Computed values

Q: What does PBEsol give for a (110) slab of MnRh intermetallic (ca. 8 Å thick)?
A: The net magnetic moment is 2.00 μB per atom.

Q: What does PBE give for P substituting for C (site 5 of 6) in NbSiC2 (P3m1) (1 in 18)?
A: The density of states within about 0.4 eV of the Fermi level is 0.196 states/eV per atom.

Task: estimate the PBE+D3(BJ) result for a two-dimensional structure of tetradymite-type Sb$_{2}$SeTe$_{2}$ (1-layer slab).
Answer: electron affinity 4.22 eV

Task: estimate the MACE-MPA-0 (machine-learned potential) result for S substituting for N (site 4 of 4) in Pb3Hf3N8 (Imm2) (1 in 16).
Answer: substitution energy -0.64 eV